Calculated properties

r²SCAN+rVV10 gives neutral antisite Sc on the Mg sublattice (next to 10 Mg and 2 Sc) in Mg7Sc (I4/mmm) (72-site supercell) a density of states within about 0.4 eV of the Fermi level of 0.535 states/eV per atom.
optPBE-vdW predicts that Ca3MgIn12 (P4/mmm) (remark: doubtful) has a density of states within about 0.4 eV of the Fermi level of 0.497 states/eV per atom.